Compound, Symmetry, System, Method, Result
Lu5CdSc5SiO18, "P1, No. 1", -, r²SCAN0, calculated band gap 5.66 eV
Cu4Te5S, "Pmmn, No. 59", slab: large, r2SCAN meta-GGA, DFT-r2SCAN adsorption energy of atomic oxygen 1.60 eV; energy of adsorption of OH (r²SCAN meta-GGA) 0.60 eV; ΔE(O*) − ΔE(OH*) computed with r2SCAN 1.00 eV